First-principles data

PET-OMat-S (machine-learned potential) predicts that Y3NiGa3Si2 [P-62m, no. 189] has a bulk modulus of 84 GPa.

DFT (PBEsol) predicts that Mg2Pd2In3 [C2/m, no. 12] has a bulk modulus of 79 GPa.

rVV10 predicts that NbSe2H [R3m, no. 160] has a bulk modulus of 53 GPa.

PET-OMat-S (machine-learned potential) gives TiAuCu2 [Fm-3m, no. 225] a bulk modulus of 149 GPa.